Simulation summary

When monoclinic SnPt2SeS2 [C2/m] is calculated with PET-OMat-S (machine-learned potential) (remark: without LO-TO splitting), the ω_max(Γ) is 352 1/cm.
We ran GW (G₀W₀@HSE06) on orthorhombic Rb2MgIBr3 [Immm] (at 1.5 GPa) and found that its theoretical direct band gap is 6.498 eV.